When Ra2PI [R-3m] is calculated with r2SCAN+rVV10, the energy separation ΔE to the next valence band is 0.00 eV.

We ran r2SCAN on CaCuP2O7 [P-1] and found that its minimum phosphorus–oxygen bond distance d_min is 1.50 Å, its minimum copper–oxygen bond distance d_min is 1.93 Å and its minimum calcium–oxygen bond distance d_min is 2.31 Å.

When Pt3CuAu2 [P-3m1] is calculated with r2SCAN, the real relative permittivity (n² − k²) at 633 nm is -12 and the absorptive part ε2 of the complex permittivity for 633 nm light is 19.

When NdCdCr2O8 [I-4m2] is calculated with HSE06 (remark: 4f levels left out), the calculated band-gap energy is 1.7 eV.

We ran r2SCAN on Sr2Au3In4Sn [P-4m2] and found that its formation energy per atom is -0.6 eV per atom.

We ran r2SCAN + spin-orbit coupling on Fe2AlSi [Pm-3m] and found that its spin contribution to the magnetization is 0.11 T.

When BaPtO2 [Cmcm] is calculated with r2SCAN, the Ba 5p orbital occupancy per atom is 5.9, the Ba 5p-band center vs. VBM (occupied states) is -13.17 eV, the Pt 5d orbital occupancy per atom is 8.4, the Pt 5d-band center vs. VBM (occupied states) is -3.48 eV, the O 2p orbital occupancy per atom is 5.0 and the O 2p-band center vs. VBM (occupied states) is -4.50 eV.

We ran r2SCAN on B2 MnNi [Pm-3m] and found that its 400–700 nm absorption cross section per volume of a sphere in water in the small-particle limit is 19 μm²/μm³ and its 700–1350 nm absorption cross section per volume of a sphere in water in the small-particle limit is 8.3 μm²/μm³.

When C12H36AlCl3O6S6 [R-3] is calculated with r2SCAN+rVV10, the magnitude of the O quadrupole coupling constant is 10.7 MHz, the highest zero-field quadrupole resonance frequency of the O nuclei is 3.20 MHz, the electric field gradient (EFG) Vzz at sulfur nuclei is -21.6 ×10²¹ V/m², the quadrupole asymmetry parameter for sulfur is 0.58, the magnitude of the S quadrupole coupling constant is 36.2 MHz and the highest zero-field quadrupole resonance frequency of the S nuclei is 19.1 MHz.

When CaMnGa3 [I-4m2] is calculated with r2SCAN, the electric field gradient (EFG) Vzz at calcium nuclei is 0.71 ×10²¹ V/m², the quadrupole asymmetry parameter for calcium is 0.00, the magnitude of the Ca quadrupole coupling constant is 0.704 MHz, the highest zero-field quadrupole resonance frequency of the Ca nuclei is 0.151 MHz, the electric field gradient (EFG) Vzz at manganese nuclei is -3.03 ×10²¹ V/m² and the quadrupole asymmetry parameter for manganese is 0.00.

We ran r2SCAN on Zr2Ta3Mo [R-3m] and found that its calculated fundamental gap including spin–orbit effects is 0.00 eV.

We ran r2SCAN on TiRhPt [P63/mmc] and found that its average atomic basin volume of titanium from Bader analysis is 8.9 Å3, its average atomic basin volume of rhodium from Bader analysis is 16.7 Å3 and its average atomic basin volume of platinum from Bader analysis is 18.6 Å3.